Calculated properties

r2SCAN ΔSCF run on sandwich of non-crystalline Al2O3 between molybdenum (110) slabs enriched in oxygen by 6.2 atoms per nm², Mo atom (bonded to 1 O at 2.13 Å, 1 B at 2.17 Å and 8 Mo at 2.46 to 3.01 Å; bonded to the added B; 0.3 Å into the electrode from the electrode's outer plane) at interstitial B (1.2 Å outside the electrode's outer plane) in a stack (remark: atoms' shifts narrowly missed their lab check; one small model of the interface; the stack has a lower, rebuilt form; includes a wider rearrangement of the stack; atoms move off their sites) finished: XPS binding-energy shift of Mo 3d from the same atom's defect-free value = -0.58 eV
DD-RSH-CAM run on ordered GeSe0.75S0.25 in P-1, Ru_Ge center, ordered alloy, 2i site coordinated by 1 S and 2 Se, mean distance 2.53 Å finished: upper limit of the stable charge-state range = 0.00 e
PBEsol on HSE06 geometries run on Si2N2O in Cmc2_1, N_O–N_O pair, charge +1, spin 1/2, about Cs symmetry, nucleus: Si with 4 N at 1.69 to 1.84 Å, 1.84 Å from the atom with the most spin, mean of 2 alike finished: integrated spin magnetization in the atom's Voronoi volume = 0.008 electrons
r2SCAN on r2SCAN+rVV10 geometries run on F-terminated amorphous Al2O3 (7.2 F nm⁻²), surface Al atom (bonded to 2 F and O, and to Cl of the adsorbate; 0.2 Å above the adsorbate-free surface's top heavy atom) beside reacted SiHCl3 (split into Cl2HSi (on O) and Cl (on Al)), coverage = 0.90/nm2 (remark: one small patch, and a learned potential made the glass; the surface is metastable, as it has a lower form; other products may be lower) finished: Q_Bader of Al (ground state) = 2.47 e, atoms-in-molecules (AIM) charge on Al with the core vacancy present and its charge counted = 2.88 e
r2SCAN+rVV10 run on substrate-free HfO2 film with a thickness of 8 cation layers, cut parallel to the (101) plane of the polar Pca21 crystal, c as the polar axis, uptake of 3 HCl per surface in a 36 Å² cell (remark: not checked against measurements) finished: energy of the parent bulk crystal relative to the bulk monoclinic (P21/c) phase = 44.8 meV per cation
r2SCAN ΔSCF on r2SCAN+rVV10 geometries run on Cl-terminated Si(111) (one Cl per top-layer Si atom), C atom (in C4H10AlO; bonded to 3 H and Al) of reacted AlMe2(OiPr) (split into C4H10AlClO (with Cl from the slab, with no bond to the surface) and CH3 (on Si)), coverage = 0.87/nm2 (remark: its lab check passed, but had no case like this; other products may be lower) finished: C 1s binding energy (referenced to the vacuum level of the adsorbate-free surface, calibrated to one measured line) = 288.90 eV
HSE06 on r2SCAN geometries run on a-In-Ga-O (cation ratio In:Ga = 2:1), H atom (of a hydroxyl; nearest O at 0.975 and 1.81 Å; its O has In at 2.11 Å (which has 6 O), In at 2.14 Å (6 O), In at 2.35 Å (6 O)) at interstitial H (charge -1; as a hydroxyl; nearest metals In at 2.4 Å, In at 2.5 Å, In at 2.5 Å, In at 2.6 Å and Ga at 3.0 Å) (remark: such values missed their lab check, which had only other elements; a learned potential made the glass; metals trap two of the electrons, and in HSE06 such forms are almost never as stable as charge +1; includes a lasting rearrangement of the glass) finished: ²H quadrupole coupling C_Q (eQV_zz/h) = 0.262 MHz, EFG tensor asymmetry = 0.05
r2SCAN+rVV10 run on bare Cu(111), band of the symmetric C-H stretch of CH3 bonded to Si (3 modes per cell) at the reacting site after the step SiMe3(NMe2) → SiMe3* + NMe2*, 0.9 nm² cell (remark: such values missed their lab check in r2SCAN+rVV10; the product may have lower forms) finished: lower end of the band's harmonic frequency range = 2972 1/cm, ν̃_harm of the band's highest-wavenumber component = 2977 1/cm
binary-encounter-Bethe (BEB) theory on G0W0 levels//ωB97X-D3(BJ) run on gaseous Rh(OMe)2, name: dimethoxorhodium (remark: not checked against measurements) finished: total electron-impact ionization cross section Q_ion(10 eV) = 0.240 Å², total electron-impact ionization cross section Q_ion(12 eV) = 1.18 Å², total electron-impact ionization cross section Q_ion(15 eV) = 2.86 Å², total electron-impact ionization cross section Q_ion(20 eV) = 6.07 Å², total electron-impact ionization cross section Q_ion(30 eV) = 10.8 Å², total electron-impact ionization cross section Q_ion(50 eV) = 14.9 Å²
DFT-r2SCAN run on In-Ga-Zn oxide (amorphous, 5:1:3 metal atomic ratio), In atom (with a share of the trapped electrons; neighbours O at 2.12, 2.14, 2.31 and 2.56 Å; nearest metal In at 2.83 Å; 1.66 Å from the defect) at an O vacancy holding one H (charge -1; as H on metal; the missing O was bonded to 2 In and 2 Zn; nearest metals In at 1.7 Å, In at 2.0 Å, Zn at 2.3 Å, Zn at 2.9 Å and Ga at 3.6 Å) (remark: a learned potential made the glass; it may ionize in a larger cell; metals trap two of the electrons, and in HSE06 such forms are almost never as stable as charge +1) finished: change in s-orbital occupation in the atomic sphere relative to the same atom in the defect-free structure = 0.15
DD-PBE0 on HSE06 geometries run on BN in F-43m, C_N–C_N pair, charge -1, spin 1/2, about C2v symmetry, nucleus: B with 1 C at 1.56 Å and 3 N at 1.57 to 1.58 Å, 1.56 Å from the atom with the most spin, mean of 4 alike finished: isotropic ¹¹B hyperfine coupling constant = -9.66 MHz, ¹¹B anisotropic hyperfine constant b (A∥ = a + 2b) = 1.08 MHz, nuclear quadrupole coupling constant of ¹¹B = -1.67 MHz, integrated spin magnetization in the atom's Voronoi volume = -0.003 electrons
LC-ωPBE-D3(BJ)/SMD//B3LYP-D4 with no outer waters run on the aqueous conversion of [Pb(C2H7NO)2(H2O)]²⁺ (roughly square pyramidal, singlet, ligand bound by 2 alcohol OH and 2 amine N, protonated at coordinated alcohol O ×2) to [Pb(C2H7NO)2(H2O)2]²⁺ (square pyramidal, singlet, ligand bound by 1 alcohol OH and 2 amine N, protonated at alcohol O and coordinated alcohol O), balanced by liquid water; ligand, in any protonation state: ethanolamine (remark: not checked against measurements) finished: ΔG° at 25 °C = 24.8 kJ mol⁻¹
PBEsol ΔSCF on r2SCAN+rVV10 geometries run on adsorbate-free Co(0001), C atom (bonded to H, 2 C and Co; one of 5 alike) of intact adsorbed CoCp(CO)2, coverage = 1.19/nm2 (remark: its lab check passed, but had no case like this) finished: C 1s BE (vs. E_F, one-point calibration to experiment) = 284.51 eV
rev-vdW-DF2 run on gaseous InC6H13O3, the monomer of In2(C4H7O3)2(Me)4 (C4H7O3 has SMILES COC(=O)C(C)[O-]), from the crystal with space group P1, 1 formula unit per primitive cell finished: magnitude of the molecular dipole = 3.46 D, harmonic frequency of the softest vibrational mode = 22 1/cm
r2SCAN+rVV10 on rescaled rev-vdW-DF2 geometries run on nitrogen ingress at the θ-CuAl2(001) surface with Al termination, 9.6 N/nm² (7/cell), weakest-bound adatom, surface → subsurface (≤ 2.15 Å deep), most stable site of each, rest on the surface (remark: not checked against measurements; the layer reconstructs the surface, and other reconstructions may be lower; metastable, as a structure with another adatom moved lies lower; a whole plane shifted sideways, so it may depend on the slab's size; a lower route may have been missed; a lower minimum on the outer side makes the barrier from there higher; not the effective barrier, as the route passes a lower minimum that would trap the atom) finished: saddle-point energy relative to the initial site, ZPE not included = 0.49 eV
DFT-r2SCAN run on AlSb in F-43m, pure shear stress on the (111) plane in the [11-2] direction finished: relative volume change at 1.4% shear strain = 0.0 %, relative volume change at 3.5% shear strain = 0.0 %, relative volume change at 7% shear strain = -0.1 %, relative volume change at 10.5% shear strain = -0.3 %, relative volume change at 14% shear strain = -0.6 %, relative volume change at 17.5% shear strain = -0.9 %
r2SCAN-D4/SMD//B3LYP-D4 run on H3PO4-aided Si-N hydrolysis step in aqueous etching of hydrogen-rich nitride or polysilazane (cluster model SiH(NH2)2-NHSiH3), 3 extra explicit H2O, [etchant] = 1 M, associative pathway (remark: this method missed its lab check; probably overstates the barrier, as another protonated group would leave first; another of the molecules may react from a side branch more easily; ωB97M-V's Si-N barriers are far below those from measured etch rates) finished: Gibbs free energy of activation ΔG‡ at 25 °C for the greatest climb from the reactants or any previously reached minimum = 41.3 kJ mol⁻¹, log10(k_Eyring/s⁻¹) per bond at 25 °C with 1 mol/L etchant = 5.6
DFT-r2SCAN run on β-Si3N4 in P63/m, C on Si's site next to Hf on Si's site, in its lowest form at each charge (remark: the supercell may bias an open shell's anisotropy; not checked against measurements) finished: lowest principal value of the force dipole tensor at defect charge q = -1, Fermi level at the top of the valence band (positive when it dilates the crystal) = -1.1 eV, middle of the three eigenvalues of the elastic dipole P, charge state q = -1, Fermi level pinned at the VBM, P > 0 for expansion = 1.4 eV, highest elastic dipole principal value for the defect with charge -1, Fermi level at the top of the valence band (expansion positive) = 28.9 eV
HSE06 on r2SCAN geometries run on In-Ga-Zn oxide (amorphous, 2:1:1 metal atomic ratio), In atom (bonded to 5 O; 2.69 Å from the defect) at interstitial H (charge -1; as H on metal; nearest metals In at 1.8 Å, In at 2.7 Å, Zn at 2.8 Å, Zn at 2.9 Å and Zn at 3.5 Å) (remark: such values missed their lab check, which had only other elements; a learned potential made the glass; usually not the lowest form at this charge) finished: QCC C_Q for In-115 = -334 MHz
HSE06 at r2SCAN's lattice run on wurtzite GaN in P63mc, In on Ga's site next to Si on Ga's site, charge +1, C1 symmetry, local vibrational mode: the 3rd highest of 7, mainly a stretch of N-Si (remark: may lie within the host's longitudinal optical band) finished: harmonic wavenumber = 779 1/cm
DFT-PBEsol run on diffusion of the pair of substitutional Sb and a vacancy on Si sites along the Σ5 (310)[001] symmetric tilt grain boundary in fluorite CoSi2 (remark: not checked against measurements; a lower path may exist) finished: migration barrier along [001] = 2.33 eV, migration barrier along [1-30] = 2.41 eV, minimum migration barrier over directions, relative to the bulk value = 0.70 eV, migration barrier in the easiest direction minus the bulk's, plus the segregation energy = -1.56 eV
DFT-HSE06 run on monoclinic Ga2O3, N_O–Li_i pair, charge +1, spin 1/2, on the O site with 3 Ga at a mean 1.87 Å, about C1 symmetry, nucleus: Li with 4 O at 1.74 to 2.22 Å and 2 Ga at 2.30 to 2.36 Å, part of the defect, 4.63 Å from the atom with the most spin finished: ⁷Li principal hyperfine coupling constant of smallest magnitude = -0.08 MHz, intermediate-magnitude principal component of the ⁷Li HFC tensor = -0.12 MHz, ⁷Li A-tensor eigenvalue with the largest absolute value = 0.87 MHz
r2SCAN+rVV10 run on a free-standing (001) film of 12 cation layers cut from polar orthorhombic (Pca21) ZrO2, polar axis c, 1×2 cell, with 1 × (O²⁻ added on the positive face and O²⁻ taken off on the negative face) per 53 Å² cell (remark: not checked against measurements) finished: vacuum level difference between the polar faces (positive minus negative) = -0.18 eV
RPBE on r2SCAN geometries run on V2N in P-31m, solute Au atoms, Δμ_i ≤ 0 and vacancy E_f ≥ 0 as the only bounds on the rich limits, no limits from other compounds (remark: not checked against measurements) finished: equilibrium E_a for interstitial diffusion from the ground-state site, V-rich = 4.07 eV, equilibrium E_a for interstitial diffusion from the ground-state site, N-rich = 5.35 eV
RPBE on r2SCAN geometries run on AlAs in F-43m, primary As recoil, 17.2 eV transferred to an atom coordinated to 4 Al, single event, 144 atoms per cell, 0 K, initial momentum along [0.75 0.4 1], 54° off the direction to a bonded atom, As lying 3.8 Å downrange at a lateral offset of 1.4 Å (remark: not checked against measurements) finished: max. PE over trajectory frames (perfect lattice taken as zero) = 12.58 eV
LAK + Landauer transport run on silver at a Σ19 [1-10](116) symmetrical tilt grain boundary in body-centered cubic molybdenum, substitutional solute on the Mo site, 1.63 atoms nm⁻² (remark: the same calculation in r2SCAN missed its lab check on pure metals' clean boundaries; may not be converged) finished: change in specific resistance relative to the clean grain boundary = 0.032 fΩ m², resistance–area product (RA) = 0.929 fΩ m², ⟨R⟩, average electron reflection probability = 52.5 %, G/A (Landauer) = 0.5653 ×10¹⁵ S/m²
ωB97M-V/SMD//B3LYP-D4 run on transition state in the aqueous oxidation of the Si-Si bond of SiH-Si at a corner of a ten-atom cage cut from silicon and capped with H, as on a (111) face (a cluster model of silicon) by H2O2 with HF, 3 further explicit waters, etchant at 1 mol/L, its parts already together, one-step oxidation; at this point: 2 Si-O bonds form, Si-Si breaks, O-O breaks and 4 H transfers finished: Wiberg bond index (WBI) for the Si-Si bond to the departing group = 0.70, IAO-derived charge of the silicon center = 0.00 e, leaving-silicon IAO charge = 0.61 e, bond order (Wiberg) of the nascent Si–O bond = 0.17
DFT-PBEsol run on rutile TiO2 with 1 W for Ti and 2 N for O in 16 formula units, lowest arrangement found, stress-free, space group Fmm2, the ideal rutile cell's axes a ≤ b, single domain at 0 K and fixed strain (remark: the same calculation in r2SCAN+rVV10 missed its lab check; a very soft mode makes the permittivity uncertain along one axis; functionals disagree over twofold along one direction; the cell is polar, so this may be a frozen ferroelectric's response; undoped rutile TiO2 comes out much too soft) finished: static relative permittivity ε_r (lowest principal value) = 168, intermediate principal component of the diagonalized static dielectric tensor = 200, maximum principal static relative permittivity = 510
binary-encounter-Bethe (BEB) theory on G0W0 levels//ωB97X-D3(BJ) run on gaseous Cu(NEtMe), name: (ethylmethylamido)copper (remark: not checked against measurements) finished: ⟨σ_ion v⟩ for Maxwellian electrons at kT_e = 2 eV = 8.6e-16 m³/s, ⟨σ_ion v⟩ for Maxwellian electrons at kT_e = 3 eV = 4.9e-15 m³/s, ⟨σ_ion v⟩ for Maxwellian electrons at kT_e = 5 eV = 2.5e-14 m³/s, ⟨σ_ion v⟩ for Maxwellian electrons at kT_e = 10 eV = 1.2e-13 m³/s
optB86b-vdW run on bilayer of HfSSe (Se-Hf-S from the bottom) on HfSSe (S-Hf-Se from the bottom) in AbC CbA stacking, stacking listed bottom to top, anions in uppercase (remark: not checked against measurements; sensitive to the choice of valence shells) finished: relative stacking energy (AbC AcB set to zero) = 68.86 meV per unit cell, d_int (distance between the layers' facing atomic planes) = 3.648 Å
r2SCAN+rVV10 run on pristine C54 TiSi2(001), surface Ti atom (bonded to 8 Si, and to F of the adsorbate; level with the adsorbate-free surface's top heavy atom) beside intact adsorbed CH3F, coverage = 0.64/nm2 (remark: the thin slab distorts; the surface is metastable, as it has a lower form) finished: minimum bond distance r_min(Ti–Si) = 2.56 Å, Ti-Si bond length (max) = 2.91 Å, r(Ti_surf–F_ads) = 2.18 Å
DFT (LDA) run on bilayer of MoSiGeN4 (N-Ge-N-Mo-N-Si-N from the bottom) on MoSi2N4 midway between AbBcBbA BcCaCcB and AbBcBbA CaAbAaC stacking, site letters run upward, cations lowercase and anions uppercase, layers constrained to equal in-plane lattice constants (remark: not checked against measurements) finished: energy vs. the AbBcBbA BcCaCcB stacking = 13.36 meV per unit cell, d_int (distance between the layers' facing atomic planes) = 3.035 Å, out-of-plane potential difference (top minus bottom, in vacuum) = 570.9 mV